Cs4Hf5O12 (P-3m1, No. 164), (0001) face
functional: r2SCAN+rVV10
specific surface energy: 0.34 J/m²

NaWO3 (Im-3), (100) surface
functional: r²SCAN
specific surface energy: 1.21 J/m²

NaGaSe2 (I-42d, No. 122), (110) face
functional: r2SCAN+rVV10
specific surface energy: 0.48 J/m²

NiCu3 (Pm-3m, No. 221), (111) face, spin polarization neglected
functional: r²SCAN
specific surface energy: 1.73 J/m²

Heusler Ni2TaAl, (211) face, spin polarization neglected
functional: r²SCAN
specific surface energy: 2.50 J/m²

Hf2Re (Cmcm, No. 63), (011) face
functional: r²SCAN
specific surface energy: 2.31 J/m²

CsAlSe2 (C2/c, No. 15), (110) face
functional: r²SCAN
specific surface energy: 0.32 J/m²

LaZr2RuSb (P4/nmm), (001) surface
functional: r²SCAN
specific surface energy: 0.64 J/m²

Zn5Ga16Sn3As24 (P2, No. 3), (100) face
functional: r²SCAN
specific surface energy: 0.70 J/m²

Lu6Pd16In7 (Fm-3m, No. 225), (110) face
functional: r²SCAN
specific surface energy: 1.17 J/m²

Zn3SbTe2 (Cmc2_1, No. 36), (130) face
functional: r2SCAN+rVV10
specific surface energy: 0.36 J/m²

Cu2Ga (R3m, No. 160), (10-11) face
functional: PBEsol
specific surface energy: 1.52 J/m²

Zn2PtO4 (Cm, No. 8), (20-1) face
functional: r²SCAN
remark: may be polar
specific surface energy: 1.61 J/m²

BeGaB3O7 (P21/m), (100) surface
functional: r²SCAN
specific surface energy: 1.12 J/m²

BaSrGeSi3 (Pnma, No. 62), (100) face
functional: r²SCAN
specific surface energy: 0.58 J/m²

Ca4PrTb3Al4Te16 (P-1), (111) surface
functional: r2SCAN+rVV10
specific surface energy: 0.55 J/m²

AcNiC2 (Amm2, No. 38), (100) face, spin polarization neglected
functional: r²SCAN
specific surface energy: 1.36 J/m²

Ta3NbW2Re4 (I4/mmm, No. 139), (114) face
functional: r²SCAN
specific surface energy: 3.80 J/m²

Sr2TiGeO6 (P4/mmm), (201) surface
functional: r²SCAN
specific surface energy: 1.26 J/m²

Y2MgTe4 (Pnma), (111) surface
functional: r2SCAN+rVV10
specific surface energy: 0.60 J/m²

RuCuAl2 (P4/mmm), (001) surface
functional: r²SCAN
specific surface energy: 1.74 J/m²

AgCd2AlS4 (Pmn21), (110) surface
functional: r2SCAN+rVV10
specific surface energy: 0.48 J/m²

Pd6Au3In (R-3m, No. 166), (20-25) face
functional: r²SCAN
specific surface energy: 1.21 J/m²

BaBeSiO2F4 (P2_1/m, No. 11), (001) face
functional: r²SCAN
specific surface energy: 0.04 J/m²